compound & system & method & remark & result \\
\hline
gaseous Au(PH3) & name: (phosphine)gold & ωB97M-V without VV10//ωB97X-D3(BJ) & - & dipole moment 3.92 D \\
gaseous WCl5, the monomer of W2Cl10 & from the crystal with space group P-1, 1 formula unit per primitive cell, hypothetical packing copied from the Mo analogue & rev-vdW-DF2 & - & dipole moment 0.57 D; lowest vibrational frequency in the harmonic approximation 39 cm^-1 \\
gaseous [Bi(OSiMe3)3]2 & - & PBE0-D3(BJ) & - & dipole moment 0.03 D; energy of the highest-lying occupied molecular orbital -7.37 eV; calculated ΔE$_{HOMO}$-LUMO 6.51 eV; ZPVE 1815.8 kJ mol⁻¹; molar entropy under standard conditions of pressure, 298 K 1297 J/(mol K); harmonic wavenumber of the most intense infrared absorption 923 cm^-1 \\
gaseous Sb(vinyl)2 & name: divinylantimony & ωB97M-V without VV10//ωB97X-D3(BJ) & - & dipole moment 0.54 D \\
gaseous Rh(Me-amd) & name: (N,N'-dimethylacetamidinato)rhodium & ωB97M-V without VV10//ωB97X-D3(BJ) & a ground state's spin is unsure & dipole moment 1.42 D \\
gaseous TiCp(OMe) & name: (cyclopentadienyl)(methoxo)titanium & ωB97M-V without VV10//ωB97X-D3(BJ) & - & dipole moment 0.22 D \\
gaseous AsCl2(NCO) & - & PBE0-D3(BJ) & - & dipole moment 1.93 D; energy of the highest-lying occupied molecular orbital -8.87 eV; calculated ΔE$_{HOMO}$-LUMO 6.99 eV; ZPVE 42.3 kJ mol⁻¹; molar entropy under standard conditions of pressure, 298 K 372 J/(mol K); harmonic wavenumber of the most intense infrared absorption 2335 cm^-1 \\
gaseous [SiH2]2 & - & PBE0-D3(BJ) & - & dipole moment 0.00 D; energy of the highest-lying occupied molecular orbital -6.10 eV; calculated ΔE$_{HOMO}$-LUMO 4.04 eV; ZPVE 81.3 kJ mol⁻¹; molar entropy under standard conditions of pressure, 298 K 270 J/(mol K); harmonic wavenumber of the most intense infrared absorption 888 cm^-1 \\
gaseous SiF4(NMe3) & name: tetrafluoro(trimethylamine)silicon & ωB97M-V without VV10//ωB97X-D3(BJ) & - & dipole moment 6.11 D \\
gaseous GeMe3(GeH3) & - & PBE0-D3(BJ) & - & dipole moment 1.25 D; energy of the highest-lying occupied molecular orbital -7.38 eV; calculated ΔE$_{HOMO}$-LUMO 7.02 eV; ZPVE 349.4 kJ mol⁻¹; molar entropy under standard conditions of pressure, 298 K 420 J/(mol K); harmonic wavenumber of the most intense infrared absorption 787 cm^-1 \\
gaseous GeH3(OSiMe3) & name: (trimethylsiloxy)germane & ωB97M-V without VV10//ωB97X-D3(BJ) & - & dipole moment 0.83 D \\
gaseous ZnCl2(AsH3) & name: (arsine)dichlorozinc & ωB97M-V without VV10//ωB97X-D3(BJ) & - & dipole moment 5.33 D \\
gaseous In(C12H22N3)(Me)2 (C12H22N3 has SMILES CN(C)Cc1ccc(CNC(C)(C)C)[n-]1) & from the crystal with space group P21/c, 4 formula units per primitive cell, hypothetical packing copied from the Al analogue & rev-vdW-DF2 & - & dipole moment 2.56 D; mean bond length ⟨d(In–N)⟩ 2.398 angstrom; mean bond length ⟨d(In–C)⟩ 2.176 angstrom \\
isolated Sc⁰–Ir⁰ atom pair & lowest-lying state found, taken as positive with the positive pole at Ir & scalar-relativistic r2SCAN & - & μ at 0.3 Å separation -0.27 D; μ at 0.35 Å separation 2.61 D; μ at 0.4 Å separation 1.37 D; μ at 0.45 Å separation -1.49 D; μ at 0.5 Å separation -1.77 D; μ at 0.6 Å separation -1.10 D \\
an isolated pair of neutral Mn and Cu atoms & lowest electronic state found, positive if the Cu end is positive & scalar-relativistic r2SCAN & - & μ at 2 Å separation -0.99 D; μ at 2.2 Å separation -1.27 D \\
isolated Li⁰–Ca⁰ atom pair & lowest-lying state found, taken as positive with the positive pole at Ca & scalar-relativistic r2SCAN & - & μ at 2.2 Å separation -0.06 D; μ at 2.4 Å separation -0.09 D; μ at 2.6 Å separation -0.77 D; μ at 2.8 Å separation -0.85 D; μ at 3 Å separation -0.89 D \\